DFT results

| formula | symmetry | system | method | result | observed |
|---|---|---|---|---|---|
| Mn2CrO4 | Fd-3m | - | r²SCAN+rVV10 | magnetization M 0.0 μB/atom | Mn2CrO4 (spinel): saturation moment per atom = 0.154 μB |
| tetragonal BaAg2(CN)4 | I4/mmm | compare: mixture | PBE against the same mixture | PBE energy relative to the mixture of competing phases 301 meV atom⁻¹ | - |
| MgAg4Al3 | Im-3m | - | DFT-r2SCAN | ΔE_f 0.0 eV/atom | - |
| orthorhombic NaBiCu2O4 | Fmm2 | - | DFT-r2SCAN | calculated electronic band gap 0.0 eV | - |
| Tl2HfTeO6 | Fm-3m | - | r²SCANh | magnetization M 0.0 μB/atom | - |
| orthorhombic FeF3 | Cmmm | - | DFT-r2SCAN | max. atomic moment 3.98 μB; μ_0M_s 0.00 T; energy of the lowest non-ferromagnetic order relative to the ferromagnetic state -162 meV per magnetic atom | FeF3 (R-3c): saturation magnetisation = 0.004 T (300 K); FeF3 (pyrochlore, Fd-3m): ordered moment = 3.32 μB (for Fe, neutron diffraction) |
| KBiTi2O6 | I4mm | - | HSE06 with spin-orbit coupling | minimum direct gap minus fundamental gap from HSE06 with spin-orbit coupling 0.08 eV; HSE06 band gap reduction due to spin-orbit coupling 0.37 eV | - |
| hexagonal BeB2N2 | P6_3/mmc | - | DFT-r2SCAN | average volume per atom 7 Å³ per atom | - |
| Cd3Si8P8Br6 | P312 | - | r²SCAN+rVV10 | magnetization M 0.0 μB/atom | - |
| rhombohedral Na2ICl3 | R-3m | - | DFT-HSE06 | calculated electronic band gap 2.4 eV | - |
| Mn4AsCl5 | C2/m | - | r²SCAN+U+rVV10 fit to orders | Weiss constant from a fit to ordered spin states -391 K | - |
| tetragonal SrRh2Ga2 | I4/mmm | - | DFT-r2SCAN | D_calc 7.47 g/cm3; E_hull (compound itself excluded from the hull) -56 meV atom⁻¹; E_coh 4.43 eV/atom; electronic DOS g(E_F) 0.25 per eV per atom | - |
| Mn3RhPt4 | Cmmm | - | DFT-r2SCAN | μ0H_a (r2SCAN, self-consistent) 7.9 T; dimensionless magnetic hardness calculated self-consistently with r²SCAN 2.94; upper bound on (BH)_max from self-consistent r2SCAN 42 kJ/m³; magnetisation μ_0M computed with the r²SCAN functional 0.46 T | - |
| rhombohedral Cs3Ra2SbBr4 | R-3m | - | r²SCAN+rVV10 | D_calc 4.62 g/cm3; E_hull (compound itself excluded from the hull) 32 meV atom⁻¹; E_coh 3.32 eV/atom | - |
| L21 Pd2TiIn | - | - | PBEsol+DMFT at 600 K with a fixed double counting, paramagnetic | PM-state E_gap (DMFT) 0.0 eV; m*/m_band (DMFT) 1.2; DMFT Sommerfeld coefficient per mole of formula units 10.4 mJ/(mol K²); maximum DMFT instantaneous local moment √⟨m_z²⟩ 1.63 μB; largest dynamically screened local magnetic moment along a single axis in the paramagnetic phase (DMFT) 0.3 μB | - |
| cubic NaH | F-43m | - | DFT-r2SCAN | elastic shear modulus 6.9 GPa; modulus of elasticity 18 GPa | - |